Simulation summary

With PBE+D4, we obtain for Na2CaH2Cl2 in P4/mmm a volume of 24.3 Å³ per atom.
Calculations on ordered Hf$_{0.5}$Zr$_{0.5}$O$_2$ in P2$_1$/m with GGA-PBE yield a lattice constant a of 5.247 Å, a lattice constant b of 3.609 Å, a lattice constant c of 7.216 Å, a density of 8.111 g/cm³, a mean distance to the nearest neighbour of 2.074 Å and a β of the conventional cell of 90.04 °.
Calculations on Fe$_4$KSb$_{12}$ in Im$\bar{3}$ with GGA-PBE yield a largest spin moment on one atom of 0.830 μB.
With GGA-PBEsol, we obtain for Li2TaNbO6 in R-3 (-4.5% biaxial strain in the (0001) plane, other dimensions held) a mean distance to the nearest neighbour of 1.883 Å, a shortest distance from Li to its first shell of neighbours of 1.865 Å and a longest distance from Li to its first shell of neighbours of 1.865 Å.
With GGA-PBE, we obtain for NbNaO$_2$ in P3m1 a density of 5.256 g/cm³ and a mean distance to the nearest neighbour of 2.173 Å.
Calculations on HfLa$_2$N$_2$S$_2$ in P$\bar{6}$m2 with GGA-PBE (remark: doubtful: the gap is so narrow that the bands may be inverted) yield a mean electron mass of 0.19 electron masses.
With r²SCAN, we obtain for PtNi$_2$Co in P2/m a density of states within about 0.2 eV of the Fermi level of 0.860 states/eV per atom, a mean Fermi velocity of 3.256 10⁵ m/s, a spin polarisation near the Fermi level of -64.46 % and a largest spin moment on one atom of 1.982 μB.
Calculations on NiRe$_4$Zr$_9$ in P6$_3$/mmc with GGA-PBE yield a lattice constant a of 8.652 Å and a lattice constant c of 8.574 Å.
Calculations on AlGa$_5$As$_6$ in P3m1 (-0.8% uniaxial strain along [1-100]) with GGA-PBE yield a volume of 23.8 Å³ per atom.
Calculations on 1T-HfS2 in P-3m1 (+2% uniaxial strain along [1-100]) with GLLB-SC yield a mean electron mass of 0.62 electron masses.
With MACE-MPA-0 (machine-learned potential), we obtain for an ultrathin sheet of AlAuSe$_2$ (+1.5% biaxial strain in its plane) (remark: doubtful: it relaxed to a cell whose proportions differ from the given one's by over 8%) an energy relative to the unstrained cell of 2.801 meV/atom and a mean in-plane stress, positive in tension of 0.636 N/m.
With mBJ, we obtain for SnTiSr$_2$O$_6$ in Fm$\bar{3}$m (remark: doubtful) a hole mass (harmonic mean over directions) of 1.341 m_e.